DFT results

hybrid DFT (HSE06) gives the Mg_C-B_C complex in cubic C (Fd-3m, No. 227) (charge +1, spin 1, about C3v symmetry, nucleus: B with 3 C at 1.53 Å and 1 Mg at 1.87 Å, part of the defect, 3.26 Å from the atom with the most spin) a C_Q(¹¹B) of 4.86 MHz, an EFG asymmetry parameter η of 0.00, a net spin within the atom's Voronoi cell of -0.003 electrons, a s-orbital spin population in the atom's PAW sphere of -0.002 electrons and an integrated p spin density inside the atomic PAW sphere of 0.001 electrons.

r2SCAN+rVV10 gives polar orthorhombic (Pca21) ZrO2 with Er on 6.25% of the cation sites and compensating vacancies on 1.56% of the O sites ((001) film at +2% biaxial strain, one quasi-random Zr30Er2O63 cell, lowest unconstrained path found for polarization reversal in 32 formula units) (remark: 4f levels left out) an average volume per cation in the transition-state structure of 35.31 Å³ and a calculated VBM–CBM gap (at the transition state) of 3.83 eV.

rev-vdW-DF2 gives the reaction iPr-amd* → CH3CH(CH3)NCCH3* + CH3CH(CH3)N* on Al-terminated Ni2Al3(10-11) (iPr-amd: N,N'-diisopropylacetamidinate) a transition-state C–N bond length for the bond being broken of 2.02 Å, a ν_imag of the transition state (magnitude, slab frozen) of 230 1/cm, a Bader charge on the adsorbate in the transition state (net) of -2.44 e and a change in forward activation energy on including zero-point energy of -0.12 eV.

HSE06-D3(BJ)//r2SCAN+rVV10 predicts that the reaction O-Hf(NEt2)3* + H → O-Hf(NEt2)2* + HNEt2 (ligand's removal by a hydrogen atom; following O-H* + Hf(NEt2)4 → O-Hf(NEt2)3* + HNEt2; the grafted Hf is bonded to one O and one OH of the surface) on α-cristobalite SiO2(101) with 4.9 single silanols per nm² (1.63 nm² cell) (remark: not checked against measurements) has an energy of the separated products relative to the separated reactants of 0.02 eV, a ΔE_rxn from the separated reactants to the adsorbed products, prior to desorption of -0.58 eV and a ΔE_des of the gaseous product of 0.59 eV.